Calculations on Sb at the Σ7 (321)[-111] symmetric tilt grain boundary in bcc Mo (one impurity atom per 0.93 nm²) with DFT (PBEsol) (remark: the same calculation in r2SCAN missed its lab check) yield a ΔE<sub>seg</sub> for the most stable segregation site, bulk Mo substitutional reference (negative = attractive) of -0.99 eV.